r2SCAN+U run on MnBr3 (R-3c) finished: theoretical band-gap energy = 0.00 eV
HSE06 hybrid DFT run on Y3AgSiS7 (P6_3, hexagonal) finished: theoretical band-gap energy = 2.79 eV
HSE06+D3 run on NOI (Pnma, orthorhombic) finished: theoretical band-gap energy = 2.08 eV
HSE06 hybrid DFT run on Cs2LiLaBi2 (P4_2/nmc, tetragonal) finished: theoretical band-gap energy = 1.59 eV
HSE06 hybrid DFT run on Li2ZnB2O5 (P1, triclinic) finished: theoretical band-gap energy = 5.47 eV
HSE06 hybrid DFT run on Be2BO2(BO3) (Ima2) finished: theoretical band-gap energy = 7.18 eV
r2SCAN meta-GGA run on Sr2FeRuO4 (I4/mmm, tetragonal) finished: theoretical band-gap energy = 0.25 eV
r2SCAN meta-GGA run on MgMn2GeN (P4/mmm) finished: theoretical band-gap energy = 0.00 eV
HSE06 hybrid DFT run on HfMoO4(TeO3) (R3) finished: theoretical band-gap energy = 5.49 eV
HSE06 hybrid DFT run on kappa-Al2O3 finished: theoretical band-gap energy = 7.04 eV [measured: Al2O3 (phase not stated): band gap = 8.8 eV]
r2SCAN+rVV10 run on HBO2 (P32) finished: theoretical band-gap energy = 8.16 eV
HSE06 hybrid DFT run on La2SnCl2 (P-3m1, trigonal) finished: theoretical band-gap energy = 0.66 eV
r2SCAN meta-GGA run on Na3Sn2NbN4 (P6_3/mmc, hexagonal) finished: theoretical band-gap energy = 1.41 eV
HSE06 hybrid DFT run on SrI2 (Pnma, orthorhombic) finished: theoretical band-gap energy = 4.77 eV
r2SCAN+U run on WMoCl6 (C2, monoclinic) finished: theoretical band-gap energy = 3.30 eV
HSE06 hybrid DFT run on KNa2BP2 (I4/mmm, tetragonal) finished: theoretical band-gap energy = 2.47 eV
HSE06 hybrid DFT run on Tl2ZnSiSe4 (I-4, tetragonal) finished: theoretical band-gap energy = 2.38 eV
DFT (PBE) run on orthorhombic ZnSiN2 finished: theoretical band-gap energy = 3.21 eV
HSE06 hybrid DFT run on AgHgI3 (Cc, monoclinic) finished: theoretical band-gap energy = 2.22 eV
r2SCAN meta-GGA run on Rh4CuAl3 (Pmmm, orthorhombic) finished: theoretical band-gap energy = 0.00 eV
HSE06 hybrid DFT run on Pb2YCl7 (Cmc2_1, orthorhombic) finished: theoretical band-gap energy = 4.60 eV
HSE06 hybrid DFT run on LiVCl3 (P6322) finished: theoretical band-gap energy = 4.37 eV
HSE06 hybrid DFT run on AgFe3Se5 (P1, triclinic) finished: theoretical band-gap energy = 1.54 eV
HSEsol run on Mg2ZnP2 (Cm, monoclinic) finished: theoretical band-gap energy = 1.55 eV
DFT (PBE) run on VCoB (P-62m, hexagonal) finished: theoretical band-gap energy = 0.00 eV
r2SCAN meta-GGA run on LaBC5 (Amm2, orthorhombic) finished: theoretical band-gap energy = 0.00 eV
DD-r2SCANH run on LiSO3F (P6_3, hexagonal) finished: theoretical band-gap energy = 11.88 eV
r2SCAN meta-GGA run on RhPdAl2 (Fm-3m, cubic) finished: theoretical band-gap energy = 0.00 eV
HSE06 hybrid DFT run on Bi2TaO5F (Cm) finished: theoretical band-gap energy = 3.40 eV
r2SCAN+rVV10 run on CsPbBiBr6 (Pc) finished: theoretical band-gap energy = 3.26 eV
DD-r2SCANH with spin-orbit coupling run on zinc-blende GaAs (F-43m) finished: theoretical band-gap energy = 1.26 eV [measured: band gap = 1.4 eV (zincblende)]
HSE06 hybrid DFT run on CuAlSiSe4 (I-4, tetragonal) finished: theoretical band-gap energy = 3.15 eV